First-principles data

## W4Ag (space group Fmmm, #69), ε_biax = +2.4% in the (001) plane
EAM (force field) results
volume per atom: 17 Å3/atom

## Mg3MnO4 (space group Pm-3m, #221), ε_biax = +1% in the (001) plane
GGA-PBEsol results
volume per atom: 10 Å3/atom

## IrCo2NiSi4 (space group Pm, #6)
MACE-MPA-0 (machine-learned potential) results
remark: doubtful: it relaxed to a cell whose proportions differ from the given one's by over 8%
volume per atom: 13 Å3/atom

## NbW2MoS5Te3 (space group Pm, #6), ε_biax = -2% in the (001) plane
r2SCAN+D3(BJ) results
volume per atom: 20 Å3/atom

## YTlOSe (space group Pmm2), +0.8% biaxial strain in the (010) plane
GGA-PBE results
volume per atom: 30 Å3/atom

## ordered Al0.5Ga1.5O3 (space group Cm, #8), ε_biax = +0.75% in the (001) plane
PET-MAD-S 1.6+D3(BJ) (machine-learned potential) results
volume per atom: 10 Å3/atom

## PbOS (space group P4/nmm, #129)
PBE+D3(BJ) results
volume per atom: 17 Å3/atom

## PtRu2GaAl2 (space group Cmmm, #65), at a pressure of 7.5 GPa
GGA-PBE results
volume per atom: 13 Å3/atom